First-principles data

La2Rh5Ga2Sn (P4/mbm) by r²SCAN -> formation energy -0.79 eV per atom
trigonal Y$_{4}$Bi$_{2}$S$_{9}$ (P$\bar{3}$c1) by r2SCAN+rVV10 -> formation energy -1.73 eV per atom